First-principles data

compound  symmetry  system  theory  remark  result
ZrSi  -  slab cut parallel to the (010) plane, roughly 8 Å in thickness, outermost Si sites occupied by C  WC  -  density of states within about 0.2 eV of the Fermi level 0.381 states/eV per atom
rock-salt TiC  Fm-3m  (001) slab, 12.9 Å thick film  SCAN  -  density of states within about 0.2 eV of the Fermi level 0.129 states/eV per atom
FeCoPd  I4mm  -  AM05  -  density of states within about 0.2 eV of the Fermi level 0.883 states/eV per atom; mean Fermi velocity 2.815 10⁵ m/s; spin polarisation near the Fermi level -67.02 %; largest spin moment on one atom 2.895 μB
PdIn2  -  slab cut parallel to the (010) plane, thickness ≈ 7 Å, indexed as {100} in the underlying tetragonal cell, Sn substituted for the outermost In  r2SCAN  doubtful  density of states within about 0.2 eV of the Fermi level 0.422 states/eV per atom
Mn2NiSi  I-4m2  (100) surface, 3.6 Å film  PBEsol  -  density of states within about 0.2 eV of the Fermi level 1.211 states/eV per atom; spin polarisation near the Fermi level -58.47 %; largest spin moment on one atom 3.560 μB
PbSnSb2  R3m  (11-20) slab, 8.3 Å thick film  LDA  doubtful  density of states within about 0.2 eV of the Fermi level 0.371 states/eV per atom
TiS2  P-3m1  2D form, layer number N = 1  LDA  doubtful: the average over energy may be far from the value at the Fermi level itself, and can even change the other way  density of states within about 0.2 eV of the Fermi level 0.176 states/eV per atom
Co2Ge  Pnma  (010) slab, 7.6 Å thick film  PBEsol  -  density of states within about 0.2 eV of the Fermi level 1.108 states/eV per atom; spin polarisation near the Fermi level -52.26 %; largest spin moment on one atom 1.307 μB